Formula	Space group	Method	Remark	Result
orthorhombic CrCoNiRh	No. 47	r²SCAN	-	interband part of Im ε(ω) at a photon energy of 0.5 eV 60; interband part of Im ε(ω) at a photon energy of 0.75 eV 45; interband part of Im ε(ω) at a photon energy of 1 eV 44; interband part of Im ε(ω) at a photon energy of 1.25 eV 45; interband part of Im ε(ω) at a photon energy of 1.5 eV 43; interband part of Im ε(ω) at a photon energy of 2 eV 45
orthorhombic Y3IrAg	No. 69	r²SCAN	-	shear modulus 16.0 GPa; Young's modulus E 44.7 GPa; transverse contraction ratio 0.40; D_calc 7.69 g/cc; bulk modulus 71.2 GPa; elastic anisotropy (universal index) 3.8
orthorhombic ZrVCr	No. 74	r²SCAN	-	interband part of Im ε(ω) at a photon energy of 3 eV 19; interband part of Im ε(ω) at a photon energy of 5 eV 9.6
KAg3Mg4F12	Im-3	r²SCAN	-	average electron effective mass 0.55 m₀
CsErP4O12	P21/c	HSE06	4f levels left out	calculated direct gap Eg^dir 7.67 eV
tetragonal Mn3Pd12Sb	No. 123	r²SCAN	-	cell volume per atom 15.2 Å^3/atom
orthorhombic La2Ir2Ga	No. 71	r²SCAN	-	reflectance at a wavelength of 450 nm 48 %; reflectance at a wavelength of 550 nm 44 %; reflectance at a wavelength of 633 nm 47 %; reflectance at a wavelength of 650 nm 48 %
K5H3S5O14	C2/m	HSE06	-	calculated direct gap Eg^dir 5.24 eV; bandgap calculated with spin–orbit coupling (SOC) 5.21 eV
NaMnInBr4	P21/m	r²SCAN+U+rVV10	-	asymptotic Curie temperature -7.1 K
tetragonal Ni4Si	No. 87	r²SCAN	-	shear modulus 69.9 GPa; Young's modulus E 191 GPa; transverse contraction ratio 0.37; D_calc 8.37 g/cc; bulk modulus 237 GPa; elastic anisotropy (universal index) 2.8
C6H4ClIO	P21/c	r²SCAN+rVV10	-	mean C Bader volume 10.6 Å^3; mean H Bader volume 5.3 Å^3; mean O Bader volume 15.3 Å^3; mean I Bader volume 43.8 Å^3; mean Cl Bader volume 31.0 Å^3
La4Ir2Cu	C2/m	r²SCAN	-	electronic DOS at the Fermi energy 0.76 per eV per atom
rhombohedral RbRu2O8	No. 166	r²SCAN	-	E_f -0.96 eV/atom
Ce2At3Br3	P-6	HSE06	-	calculated band gap 3.24 eV
La7Sn3C2	Cmmm	r²SCAN	-	5d-projected electron count per La site in the occupied bands 2.0; 4f-projected electron count per La site in the occupied bands 0.2; centre of gravity of the occupied La 4f states with respect to the Fermi energy -1.39 eV; 5s-projected electron count per Sn site in the occupied bands 1.4; centre of gravity of the occupied Sn 5s states with respect to the Fermi energy -6.89 eV; 5p-projected electron count per Sn site in the occupied bands 3.0
monoclinic Zn5Ga7	No. 12	r²SCAN	-	Zn 3d projected DOS at the Fermi level (states/eV per Zn atom) 0.012; Ga 4s projected DOS at the Fermi level (states/eV per Ga atom) 0.090; Ga 4p projected DOS at the Fermi level (states/eV per Ga atom) 0.32
orthorhombic LaMgB	No. 63	r²SCAN	-	free-carrier plasma frequency 4.49 eV; RMS Fermi velocity 5.44 ×10⁵ m/s; λ × ρ0 14.6 ×10⁻¹⁶ Ω m²; smallest principal plasma frequency 3.02 eV; ħω_p (max) 6.16 eV; ρ0λ along the best axis 8.15 ×10⁻¹⁶ Ω m²
hexagonal Mo2Ga2C	No. 194	r²SCAN	-	reflectance dip wavelength 410 nm; reflectance at the dip 50 %
orthorhombic Ir5In3	No. 65	r²SCAN	-	N(EF) including spin-orbit coupling 0.76 per eV per atom
monoclinic Ca2InMoO6	No. 14	r²SCAN+U shifted to the HSE06 gap	-	n(589 nm) at 55° from the a axis 2.23; index of refraction along b at a wavelength of 589 nm 2.35; n(589 nm) at 21° from c 2.39
monoclinic NaAg2GaF8	No. 12	r²SCAN shifted to the HSE06 gap	-	n(589 nm) at 29° from the a axis 1.54; index of refraction at 589 nm along a principal axis tilted 30° from b 1.79; n(589 nm) at 45° from c 1.82
rhombohedral YPt8Ag3	No. 160	r²SCAN	-	interband part of Im ε(ω) at a photon energy of 0.5 eV 111; interband part of Im ε(ω) at a photon energy of 0.75 eV 63; interband part of Im ε(ω) at a photon energy of 1 eV 47; interband part of Im ε(ω) at a photon energy of 1.25 eV 35; interband part of Im ε(ω) at a photon energy of 1.5 eV 26; interband part of Im ε(ω) at a photon energy of 2 eV 18
monoclinic TiTa2W8	No. 12	r²SCAN	-	E_f -0.07 eV/atom
rhombohedral YAg(SeO4)2	No. 148	r²SCAN+SOC	-	energy separation of the spin-split valence bands 0.00 meV; valence-band linear Rashba/Dresselhaus spin-splitting coefficient 0.00 eV Å; CB spin splitting 0.00 meV; conduction-band spin-splitting coefficient α 0.00 eV Å
orthorhombic RbCaAlTe3	No. 63	r²SCAN+rVV10	-	average electron effective mass 0.35 m₀
monoclinic Ca2WO5	No. 14	r²SCAN	-	me* at 2° from a 1.3 m₀; conduction-band effective mass along b 7.6 m₀; me* at 2° from the ab-plane normal 7.8 m₀
cubic Y4NiGa12	No. 229	r²SCAN	-	⟨q_Bader⟩(Y) 1.53 e; ⟨q_Bader⟩(Ni) -0.47 e; ⟨q_Bader⟩(Ga) -0.47 e
CsRb2KI4	P2/m	r²SCAN+rVV10	-	density of states effective mass for electrons 0.35 m₀; 300 K effective density of conduction-band states NC 5.1e+18 cm⁻³; energy separation to the next conduction band 0.50 eV; mh* 2.5 m₀; valence band DOS mass 4.4 m₀; effective density of states for holes at T = 300 K 2.3e+20 cm⁻³
monoclinic Ba2Cu2ThS5	No. 12	r²SCAN	-	magnitude of the Cu quadrupole coupling constant 8.24 MHz; highest pure quadrupole resonance frequency of copper 4.31 MHz; Th-site Vzz 18.6 ×10²¹ V/m²; ηQ(Th) 0.70; magnitude of the Th quadrupole coupling constant 1402 MHz; highest pure quadrupole resonance frequency of thorium 390 MHz
monoclinic RbKZn2Br6	No. 15	r²SCAN+rVV10	-	Rb-site Vzz -1.89 ×10²¹ V/m²; ηQ(Rb) 0.26; magnitude of the Rb quadrupole coupling constant 6.10 MHz; highest pure quadrupole resonance frequency of rubidium 3.08 MHz; K-site Vzz 1.90 ×10²¹ V/m²; ηQ(K) 0.74
MgGa2TiO6	R3	r²SCAN	-	elastic modulus c15 7.2 GPa
tetragonal RbRhAs	No. 129	r²SCAN+rVV10	-	interband part of Im ε(ω) at a photon energy of 3 eV 6.1; interband part of Im ε(ω) at a photon energy of 5 eV 3.0